First-principles data

Q: What does B3LYP-D4/C-PCM with 12 explicit outer waters give for Ru(C2H3N3)2(H2O)4²⁺ (aq) (octahedral, singlet, ligand bound by 2 ring N, protonated at ring N ×2; ligand, in any protonation state: 1,2,4-triazole)?
A: The d_av(Ru–N_ring) is 2.035 Å, the average ruthenium–water bond length is 2.170 Å, the number of hydrogen bonds donated to outer-sphere water molecules is 8 and the number of H-bonds accepted by the solute from the outer waters is 4.